{"compound": "Pd3Co", "space_group": "P63/mmc", "system": "+1.5% biaxial strain in the (0001) plane", "method": "PBEsol+DMFT", "largest lasting moment of a d shell in the paramagnet [μB]": 1.892, "largest instantaneous moment of a d shell [μB]": 2.027}
{"compound": "Sn2CrTe2F2", "space_group": "P-4m2", "method": "PBEsol+DMFT", "remark": "not the ground state", "largest lasting moment of a d shell in the paramagnet [μB]": 4.240, "largest instantaneous moment of a d shell [μB]": 4.346}